Crystal & Case & Functional & Remark & Result \\
\hline
fluorinated bixbyite In2O3(111), with 3.4 F per nm² & reaction InI2* + F* + SiI4(g) → InI3* + SiFI3(g) at a top In atom (originally bonded to 3 O and 3 F), 1.78 nm² cell & ωB97M-V//r2SCAN+rVV10 & not checked against measurements; a state may be metastable & reaction energy of ligand uptake -0.96 eV \\
reaction Al(dmap)Cl* → AlCl* + dmap* on Al-terminated NiAl(100) & dmap: 1-dimethylamino-2-propoxide & r2SCAN+rVV10//rev-vdW-DF2 & this method puts whole depositions too far uphill & ΔE$_{rxn}$ (species adsorbed separately) -0.15 eV \\
the gas-phase oxidative addition IrCl3 + SiH2Cl2 → IrH(SiHCl2)Cl3 & - & ωB97X-D3(BJ) & a species has a lower, rearranged form; a species is a high-lying triplet, not what would really form & q$_{Hirshfeld}$(Ir) in the product 0.23 e \\
amorphous In-Ga-Zn-O (In:Ga:Zn = 2:1:3) & Zn atom (neighbours O at 1.97, 2.10, 2.12 and 2.14 Å; H at 1.65 Å; nearest metal Zn at 2.67 Å; 1.65 Å from the defect) at an O vacancy holding one H (charge -1; as H on metal; the missing O was bonded to 1 In and 3 Zn; nearest metals In at 1.6 Å, Zn at 2.0 Å, Zn at 2.0 Å, Zn at 2.2 Å and Zn at 3.1 Å) & LAK ΔSCF on r2SCAN geometries & not checked against measurements; a learned potential made the glass; it may ionize in a larger cell; metals trap two of the electrons, and in HSE06 such forms are almost never as stable as charge +1; without the cell's charged background, about 0.2 eV higher per unit of positive charge & zinc 2p core-level binding energy minus its mean value in the film without defects -0.18 eV \\
B adsorbed on Al/Co-terminated CoAl(110) & 1.5 boron atoms per square nanometre, energetically most favourable site & rev-vdW-DF2 & - & vertical position of B above the clean surface's outermost atoms 1.01 Å; r(B–nearest Co) 1.83 Å; net Bader charge of B -0.51 e \\
aqueous-phase oxidation of Ge(SiH$_3$)$_2$(OH)-SiH$_3$ (a model cluster for SiGe) with H$_2$O$_2$ at the Ge-Si bond & multistep oxidation in 1 M etchant with 3 extra explicit solvent waters & LC-ωPBE-D3(BJ)/SMD//B3LYP-D4 & this method missed its lab check; ωB97M-V's barriers for Ge and SiGe are far above those from measured etch rates & overall free-energy barrier ΔG‡ (25 °C, largest climb from the reactants or any earlier minimum) 119.3 kJ mol⁻¹; log10 of the Eyring rate constant per bond (s⁻¹) at 25 °C and 1 M etchant -8.1 \\
the reaction Rh(CH2CHCH2)3* + O* → Rh(CH2CHCH2)2* + CH2CHCH2O* on Rh(111) & - & harmonic transition-state theory on RPBE//rev-vdW-DF2 & a lower path, on which other bonds change too, may exist; the barrier may be far too high, as the path may not begin at the reactant's lowest pose; only an estimate, as no saddle converged & 200 °C forward rate constant per site at unit coverages, log10(k/s⁻¹) 12.7; 300 °C forward rate constant per site at unit coverages, log10(k/s⁻¹) 12.7; 400 °C forward rate constant per site at unit coverages, log10(k/s⁻¹) 12.8 \\
free-standing (100)-cut membrane of rutile-structured SnO$_2$ (P42/mnm) comprising 6 cationic layers & oxygen added in peroxide form, 1 O per side in a 30 Å² (2×1) cell & one-shot HSE06 on r2SCAN+rVV10 orbitals and geometries & not checked against measurements & surface energy γ (mean of both faces, relative to the crystal and free O2 at 0 K) 2.05 J m-2; energy relative to bulk rutile (P42/mnm) and isolated O$_2$ at 0 K 647.0 meV per cation; surface peroxide formation energy E$_f$ per extra O atom (bare slab reference, O$_2$ reservoir, negative if favorable) 1.333 eV; ionisation energy minus that of the adsorbate-free film (taken from the bulk valence band edge, mean of both sides) 0.77 eV \\
gas-phase reaction MoO2(acac)2 + SiH(NH2)3 → MoH(O)(OSi(NH2)3)(acac)2 & second reactant: a molecular model of a hydride on nitride; surface modeled: silicon nitride; acac: acetylacetonate & PBE0-D3(BJ)//ωB97X-D3(BJ) & not checked against measurements; a species has a lower, rearranged form & heat of reaction ΔH at 298 K -37.3 kJ mol⁻¹ \\
otherwise adsorbate-free GaAs(110) surface & reaction CH3* + H* → CH4(g) (recombinative desorption) at two bonded surface atoms (Ga-CH3 and N-H), 1.35 nm² surface cell & HSE06-D3(BJ)//r2SCAN+rVV10 & not checked against measurements & reaction energy ΔE$_r$ to the isolated products 0.99 eV; surface reaction energy excluding product desorption 0.76 eV; desorption energy of the volatile product 0.23 eV \\
O out-diffusion at the N-terminated ε-TaN(10$\bar{1}$1) surface & O coverage 9.5 atoms/nm² (8 per cell), most weakly bound atom moving from its most stable subsurface site (depth ≤ 2.15 Å) to its most stable surface site, the rest staying adsorbed & r2SCAN+rVV10 on rescaled rev-vdW-DF2 geometries & not checked against measurements; the layer reconstructs the surface, and other reconstructions may be lower; a whole plane shifted sideways, so it may depend on the slab's size; the highest saddle may be that of a move along the surface; the saddle leads to a state with a displaced host atom; not the effective barrier, as the route passes a lower minimum that would trap the atom & saddle-point energy relative to the initial site, ZPE not included 2.23 eV \\
Ga1 N1 & aluminum–phosphorus complex (Al$_\text{Ga}$–P$_\text{N}$), total magnetization (μB): 1 for q = +1, 0 for q = 0 & DD-r2SCAN & the pair isn't bound at some charges; from an extrapolated curve; such values missed their lab check & relaxation energy in charge state +1, from the equilibrium geometry of charge state 0 0.37 eV; Huang–Rhys factor on the q = +1 potential energy surface, starting from the q = 0 structure 8.0 \\